At the DFT-PBEsol level, Ti₅MoN₆ (titanium molybdenum nitride) (C2/m) shows a volumetric mass density of 6.20 g cm⁻³, an energy above the lowest-energy combination of other phases of 30 meV atom⁻¹ and an electronic DOS g(E_F) of 0.43 per eV per atom.
At the DFT-r2SCAN level, Hf₂Al₃C₄ (hafnium aluminum carbide) (P6₃/mmc) shows a volumetric mass density of 7.66 g cm⁻³, an energy above the lowest-energy combination of other phases of 0 meV atom⁻¹, an energy of cohesion of 6.64 eV/atom and an electronic DOS g(E_F) of 0.09 per eV per atom.
According to DFT-r2SCAN, Be₁₅TlGe₁₆P₃₂ (P4̄) has a volumetric mass density of 3.63 g cm⁻³, an energy above the lowest-energy combination of other phases of 29 meV atom⁻¹, an energy of cohesion of 3.88 eV/atom and an electronic DOS g(E_F) of 0.09 per eV per atom.
According to r2SCAN+rVV10, UC5O6N2H2 (C2/c) has a volumetric mass density of 3.69 g cm⁻³, an energy above the lowest-energy combination of other phases of 121 meV atom⁻¹ and an energy of cohesion of 5.94 eV/atom.
At the r2SCAN+rVV10 level, Hf3V3N (Fd-3m) shows a volumetric mass density of 10.83 g cm⁻³, an energy above the lowest-energy combination of other phases of 4 meV atom⁻¹, an energy of cohesion of 6.28 eV/atom and an electronic DOS g(E_F) of 0.97 per eV per atom.
At the r2SCAN+rVV10 level, Rb₄TlSbCl₁₂ (I4₁/amd) (spin-paired calculation) shows a volumetric mass density of 3.54 g cm⁻³ and an energy of cohesion of 2.95 eV/atom.
According to r2SCAN+rVV10, K₄SnSe₄ (potassium tin selenide) (Pnma) has a volumetric mass density of 3.21 g cm⁻³, an energy above the lowest-energy combination of other phases of -34 meV atom⁻¹ and an energy of cohesion of 3.20 eV/atom. When K4SnSe4 (orthorhombic) is measured, the density is 3.13 g/cm³ (single crystal, calculated from X-ray cell).
According to r2SCAN+rVV10, NbCoSn intermetallic (F4̄3m) has a volumetric mass density of 8.69 g cm⁻³, an energy above the lowest-energy combination of other phases of -145 meV atom⁻¹ and an energy of cohesion of 5.40 eV/atom. Measurements on it find a density of 8.51 g/cm³ (half-Heusler, polycrystal, 99.86% dense, spark plasma sintered, Archimedes).
According to DFT-r2SCAN, HfCuGe (Pnma) has a volumetric mass density of 11.13 g cm⁻³, an energy above the lowest-energy combination of other phases of 14 meV atom⁻¹, an energy of cohesion of 5.28 eV/atom and an electronic DOS g(E_F) of 0.39 per eV per atom.
At the DFT-r2SCAN level, Li₂PtGe₂ (lithium platinum germanide) (Immm) shows a volumetric mass density of 6.85 g cm⁻³, an energy above the lowest-energy combination of other phases of 69 meV atom⁻¹, an energy of cohesion of 3.79 eV/atom and an electronic DOS g(E_F) of 0.23 per eV per atom.
According to DFT-r2SCAN, Pd4AgAu3 (I4/mmm) has a volumetric mass density of 14.48 g cm⁻³, an energy of cohesion of 3.79 eV/atom and an electronic DOS g(E_F) of 0.468 per eV per atom.
At the r2SCAN+rVV10 level, chalcopyrite lithium indium telluride shows a volumetric mass density of 4.77 g cm⁻³, an energy above the lowest-energy combination of other phases of -33 meV atom⁻¹ and an energy of cohesion of 3.05 eV/atom. When it is measured, the density is 4.87 g/cm³ (tetragonal).
At the DFT-HSE06 level, Sc₂CSe (P6₃/mmc) shows a volumetric mass density of 4.62 g cm⁻³ and an energy above the lowest-energy combination of other phases of -81 meV atom⁻¹.
According to r2SCAN+rVV10, SrTiSi₂O₇ (Cmcm) has a volumetric mass density of 3.73 g cm⁻³, an energy above the lowest-energy combination of other phases of 13 meV atom⁻¹ and an energy of cohesion of 6.58 eV/atom.
According to r2SCAN+rVV10, Sc4As3S (R-3m) has a volumetric mass density of 4.61 g cm⁻³, an energy above the lowest-energy combination of other phases of 12 meV atom⁻¹, an energy of cohesion of 5.40 eV/atom and an electronic DOS g(E_F) of 0.24 per eV per atom.
According to r2SCAN+rVV10, TmAgTe₂ (thulium silver telluride) (P3̄m1) has a volumetric mass density of 7.99 g cm⁻³ and an energy above the lowest-energy combination of other phases of 5 meV atom⁻¹. As measured, TmAgTe2 (trigonal, CuScS2 type, P3m1) has a density of 7.93 g/cm³ (X-ray).
At the DFT-r2SCAN level, Ca₂MgZn₂ intermetallic (Immm) shows a volumetric mass density of 3.13 g cm⁻³, an energy above the lowest-energy combination of other phases of 12 meV atom⁻¹, an energy of cohesion of 1.99 eV/atom and an electronic DOS g(E_F) of 0.51 per eV per atom.
At the r2SCAN+D4 level, copper shows a volumetric mass density of 9.35 g cm⁻³, an energy above the lowest-energy combination of other phases of 0 meV atom⁻¹ and an electronic DOS g(E_F) of 0.28 per eV per atom. In experiments on it, the density is 8.96 g/cm³ (cubic, 298 K).
According to DFT-r2SCAN, Zr₃Cu₂Zn intermetallic (Fd3̄m) has a volumetric mass density of 7.43 g cm⁻³, an energy above the lowest-energy combination of other phases of 57 meV atom⁻¹, an energy of cohesion of 4.55 eV/atom and an electronic DOS g(E_F) of 1.02 per eV per atom.
According to r2SCAN+rVV10, Zr₁₀Sn₅Bi₃ intermetallic (P6̄2m) has a volumetric mass density of 8.74 g cm⁻³, an energy above the lowest-energy combination of other phases of -11 meV atom⁻¹, an energy of cohesion of 5.35 eV/atom and an electronic DOS g(E_F) of 0.35 per eV per atom.
According to DFT-r2SCAN, BiGaO₃ (bismuth gallium oxide) (Pcca) has a volumetric mass density of 7.80 g cm⁻³, an energy above the lowest-energy combination of other phases of 16 meV atom⁻¹ and an energy of cohesion of 4.41 eV/atom.
At the r2SCAN+D4 level, holmium tritelluride (Cmcm) shows a volumetric mass density of 7.62 g cm⁻³, an energy above the lowest-energy combination of other phases of -8 meV atom⁻¹ and an electronic DOS g(E_F) of 0.20 per eV per atom.
At the r2SCAN+rVV10 level, Ag2S (P212121) shows a volumetric mass density of 7.65 g cm⁻³, an energy above the lowest-energy combination of other phases of -44 meV atom⁻¹, an energy of cohesion of 3.24 eV/atom and an electronic DOS g(E_F) of 0.02 per eV per atom. Experimentally, Ag2S (P21/c) has a cohesive energy of 3.03 eV per atom (heats of formation). Experimentally, Ag2S (β, acanthite, P21/c) has a density of 7.326 g/cm³.
According to DFT-r2SCAN, full-Heusler Cu₂MnSn has a volumetric mass density of 8.38 g cm⁻³, an energy above the lowest-energy combination of other phases of 71 meV atom⁻¹, an energy of cohesion of 3.56 eV/atom and an electronic DOS g(E_F) of 0.25 per eV per atom.
According to r2SCAN+rVV10, ordered InSe₀.₅S₀.₅ (R3m) has a volumetric mass density of 5.07 g cm⁻³, an energy above the lowest-energy combination of other phases of 13 meV atom⁻¹ and an energy of cohesion of 3.44 eV/atom.
At the DFT-r2SCAN level, Au₂PbSb (gold lead antimonide) (P6̄m2) shows a volumetric mass density of 12.17 g cm⁻³, an energy above the lowest-energy combination of other phases of 0 meV atom⁻¹, an energy of cohesion of 3.10 eV/atom and an electronic DOS g(E_F) of 0.40 per eV per atom.
According to r2SCAN+rVV10, barium yttrium oxide (Pnma) has a volumetric mass density of 5.83 g cm⁻³, an energy above the lowest-energy combination of other phases of -38 meV atom⁻¹ and an energy of cohesion of 6.84 eV/atom.
At the r2SCAN+rVV10 level, Zn5TeSe4 (I-4m2) shows a volumetric mass density of 5.44 g cm⁻³, an energy above the lowest-energy combination of other phases of 14 meV atom⁻¹ and an energy of cohesion of 2.93 eV/atom.
According to DFT-r2SCAN, K₂UOS₃ (Pnma) has a volumetric mass density of 3.90 g cm⁻³, an energy above the lowest-energy combination of other phases of 45 meV atom⁻¹ and an energy of cohesion of 4.57 eV/atom.
At the DFT-r2SCAN level, Ru₆₃Ir intermetallic (Fmm2) shows a volumetric mass density of 12.60 g cm⁻³, an energy above the lowest-energy combination of other phases of 1 meV atom⁻¹, an energy of cohesion of 6.31 eV/atom and an electronic DOS g(E_F) of 0.72 per eV per atom.
At the r2SCAN+rVV10 level, CuC6N5H4 (P-1) shows a volumetric mass density of 2.19 g cm⁻³, an energy above the lowest-energy combination of other phases of 272 meV atom⁻¹ and an energy of cohesion of 5.11 eV/atom.
At the DFT-r2SCAN level, Y7Al24WO48 (C2) shows a volumetric mass density of 4.33 g cm⁻³, an energy above the lowest-energy combination of other phases of 78 meV atom⁻¹ and an energy of cohesion of 6.59 eV/atom.